DFT results

* wurtzite GaN in P63mc, Ga on N's site, charge +1, spin 3/2, about C3v symmetry, nucleus: Ga with 4 N at 1.96 to 1.97 Å, 3.27 Å from the atom with the most spin: HSE06 C_Q(⁶⁹Ga) 1.03 MHz, electric field gradient asymmetry parameter 0.00, Voronoi spin population of the atom 0.004 electrons, integrated s spin density inside the atomic PAW sphere -0.002 electrons, p-orbital spin population in the atom's PAW sphere -0.003 electrons, integrated d spin density inside the atomic PAW sphere 0.001 electrons
* InGaZnO4 in P2/m, monoclinic, Cr-for-Ga substitution, Ga and Zn ordered in rows, charge +1, spin 1, about Cs symmetry, nucleus: Ga with 4 O at 1.87 to 1.88 Å, 3.18 Å from the atom with the most spin: r2SCAN on HSE06 geometries C_Q(⁶⁹Ga) 9.06 MHz, Voronoi spin population of the atom 0.006 electrons
* beta-Ga2O3 in C2/m, F on O's site next to a vacancy of Ga, charge +1, spin 3/2, on the Ga site with 4 O at a mean 1.84 Å and the O site with 3 Ga at a mean 1.91 Å, about Cs symmetry, nucleus: Ga with 4 O at 1.82 to 1.87 Å, 1.87 Å from the atom with the most spin, mean of 2 alike: r2SCAN on HSE06 geometries (remark: the ground state is unsure) C_Q(⁶⁹Ga) -18.8 MHz, Voronoi spin population of the atom -0.007 electrons